Computed values

Formula	Space group	System	Functional	Remark	Result
Ca₅Al₂P₆	Pbam	electron trapped by its own lattice distortion	r2SCAN	-	polaron binding energy 0.14 eV; level position below the CBM 0.77 eV; lattice deformation energy 0.63 eV
Sr3In2P4	Pnnm	self-trapped electron	r2SCAN+rVV10	no self-trapped carrier was found	polaron binding energy 0.00 eV
SrTe₂F₁₀	C2/c	electron trapped by its own lattice distortion	r2SCAN+rVV10	-	polaron binding energy 2.18 eV; level position below the CBM 4.89 eV; lattice deformation energy 2.71 eV; hopping energy barrier E_hop 1.06 eV
C₁₁H₁₃ClN₂O₂	P2₁	electron trapped by its own lattice distortion	r2SCAN+rVV10	the carrier may be free	polaron binding energy 0.17 eV; level position below the CBM 0.47 eV; lattice deformation energy 0.30 eV
BaGaF₅	P2₁2₁2₁	electron trapped by its own lattice distortion	r2SCAN	-	polaron binding energy 1.27 eV; level position below the CBM 4.01 eV; lattice deformation energy 2.74 eV; hopping energy barrier E_hop 0.74 eV
Al₄SnSe₇	Pc	electron trapped by its own lattice distortion	r2SCAN+rVV10	-	polaron binding energy 0.16 eV; level position below the CBM 1.03 eV; lattice deformation energy 0.87 eV
K₂LiGaF₆	Fm3̄m	electron trapped by its own lattice distortion	r2SCAN	-	polaron binding energy 1.52 eV; level position below the CBM 4.26 eV; lattice deformation energy 2.74 eV
tetragonal BaWO₄	-	electron trapped by its own lattice distortion	r2SCAN	-	polaron binding energy 1.01 eV; level position below the CBM 2.50 eV; lattice deformation energy 1.49 eV; hopping energy barrier E_hop 0.51 eV
Tm₃B₅O₁₂	Pmna	electron trapped by its own lattice distortion	r2SCAN	-	polaron binding energy 0.36 eV; level position below the CBM 1.27 eV; lattice deformation energy 0.91 eV
La₂Pd₂O₅	P4₂/m	small hole polaron	r2SCAN	-	polaron binding energy 0.23 eV; trap level above the valence band edge 0.62 eV; lattice deformation energy 0.39 eV
AlSiSe₃	P3̄1m	electron trapped by its own lattice distortion	r2SCAN+rVV10	no self-trapped carrier was found	polaron binding energy 0.00 eV
scheelite-type KTcO4	I41/a	self-trapped hole	r2SCAN	-	polaron binding energy 0.72 eV; trap level above the valence band edge 2.02 eV; lattice deformation energy 1.30 eV
BaGe₂O₅	Cmce	electron trapped by its own lattice distortion	r2SCAN	no self-trapped carrier was found	polaron binding energy 0.00 eV
TbSF	P4/nmm	small hole polaron	r2SCAN	-	polaron binding energy 0.01 eV; trap level above the valence band edge 0.85 eV; lattice deformation energy 0.84 eV
ordered inverse spinel Zn₂TiO₄	-	electron trapped by its own lattice distortion	r2SCAN	-	polaron binding energy 0.32 eV; level position below the CBM 1.06 eV; lattice deformation energy 0.74 eV
scheelite-type BaMoO₄	I4₁/a	electron trapped by its own lattice distortion	r2SCAN	-	polaron binding energy 0.88 eV; level position below the CBM 1.95 eV; lattice deformation energy 1.07 eV; hopping energy barrier E_hop 0.38 eV
CdGeN₂	Pna2₁	small hole polaron	r2SCAN	no self-trapped carrier was found	polaron binding energy 0.00 eV
SrSi₇N₁₀	Pc	small hole polaron	r2SCAN	-	polaron binding energy 0.60 eV; trap level above the valence band edge 1.67 eV; lattice deformation energy 1.07 eV
DyAl3Cl12	P3112	self-trapped electron	r2SCAN+rVV10	-	polaron binding energy 0.53 eV; level position below the CBM 1.14 eV; lattice deformation energy 0.61 eV
LiSbF₆	R3̄	small hole polaron	r2SCAN	-	polaron binding energy 1.75 eV; trap level above the valence band edge 4.68 eV; lattice deformation energy 2.93 eV
Rb2CuTaSe4	Fddd	self-trapped hole	r2SCAN+rVV10	-	polaron binding energy 0.04 eV; trap level above the valence band edge 0.32 eV; lattice deformation energy 0.28 eV
Ca2MgO3	P-3m1	self-trapped electron	r2SCAN	no self-trapped carrier was found	polaron binding energy 0.00 eV
La₂CuGaSe₅	Cmc2₁	small hole polaron	r2SCAN+rVV10	no self-trapped carrier was found	polaron binding energy 0.00 eV
Si2SeS3	Cm	self-trapped hole	r2SCAN+rVV10	no self-trapped carrier was found	polaron binding energy 0.00 eV